- Ti3VCN3 (P4mm): DFT-HSE06 volume per atom 9.3 A^3/atom